{"formula": "Mg4PdZn3", "sg": "P4/mmm", "xc": "r²SCAN", "shear modulus μ [GPa]": 28.1, "modulus of elasticity [GPa]": 73.8, "Poisson ratio": 0.31, "ρ [g/cc]": 4.91, "inverse volume compressibility [GPa]": 65.5, "universal anisotropy": 7.0}